MgZnO2 in Pm, +2% biaxial strain in the (010) plane by GGA-PBE -> computed band gap 1.54 eV; vs observed: Mg0.5Zn0.5O (alloy): band gap = 4.5 eV (film)
Tm₄Fe₃Al₁₆ in P4/mmm by GGA-PBE -> lattice parameter a 6.000 angstrom, lattice parameter c 11.14 angstrom
SnSi₅C₃Ge₃ in Pm by PET-OMat-S (machine-learned potential) -> atomic volume 15.6 A^3/atom
ZnN₂H₄Se in P2₁ by r2SCAN meta-GGA (remark: doubtful) -> orientationally averaged effective hole mass (harmonic average) 0.561 m0
HfZr₃O₈ in P1 by GGA-PBEsol -> formation enthalpy -3.60 eV atom⁻¹
Ti₂CrCN₂ in P-3m1 by GGA-PBEsol -> magnetic moment 0.37 μB/atom
Cu₂CdGeO₄ in I4mm by GGA-PBEsol -> N(E) within ~0.2 eV of E_F 0.374 states/eV per atom
In₂SbAs in P-4m2, biaxial ε_∥ = +2%, (001) plane by PET-OMAD-S (machine-learned potential) -> E_strain 4.356 meV/atom, average in-plane stress (tensile positive) 1.107 GPa